First-principles data

Within PBEsol, Cu2AuIn (F-43m) is found to have a lowest zone-centre optic mode frequency (negative when imaginary) of 103.1 cm-1. InAl2As3 (C222) ([010] axis strained uniaxially by -0.8%) was studied in PBEsol, where its cell parameter a equals 5.827 Å, its unit-cell parameter b equals 17.28 Å, its lattice constant c equals 5.826 Å, its density equals 4.457 g/cc, its average nearest-neighbor distance ⟨dNN⟩ equals 2.489 Å and its distance from aluminum to the closest atom in its first coordination shell equals 2.462 Å. Cd2TiSnO6 (R3) (-1% (0001) biaxial strain) was studied in LAK, where its average electron effective mass equals 0.37 mₑ. Within PET-OMat-S (machine-learned potential), HgAsSe2 (R-3m) is found to have an elastic tensor component C44 of 5.68 GPa, an isotropic Poisson ratio (VRH) of 0.395, a polycrystalline longitudinal sound velocity of 3.009 km s⁻¹, a polycrystalline shear wave velocity of 1.254 km s⁻¹ and an elastic Debye temperature θD of 146.7 K.